DFT (r2SCAN) predicts that Hf$_2$Mo$_3$Si [#194] has an average Bader charge of Hf of 1.35 e, an average Bader charge of Mo of -0.58 e and an average Bader charge of Si of -0.97 e.
DFT (r2SCAN) predicts that YNiCu$_2$Ga [#44] has an average Bader charge of Y of 1.75 e, an average Bader charge of Ni of -0.78 e, an average Bader charge of Cu of -0.47 e and an average Bader charge of Ga of -0.03 e.